First-principles data

[transition-state theory on rev-vdW-DF2//r2SCAN+rVV10 (no better than guessing on published processes)] clean W(110) vs. a-Si3N4, σ(NH2) = 4.3 nm⁻², σ(NH) = 4.3 nm⁻², initial uptake of bis(cyclopentadienyl)dihydridomolybdenum with no inhibitor, p_precursor = 10 Pa (remark: this method missed its lab check on sticking probabilities; first steps on ideal surfaces, not a film's selectivity; one patch of a glass that a learned potential made; the slab has a lower form; this approach missed its lab check on selectivity; uptake on W(110) may be too high): orders of magnitude by which uptake on W(110) is faster than on Si3N4 at 150 °C = 21.3, orders of magnitude by which uptake on W(110) is faster than on Si3N4 at 250 °C = 18.3, orders of magnitude by which uptake on W(110) is faster than on Si3N4 at 350 °C = 16.2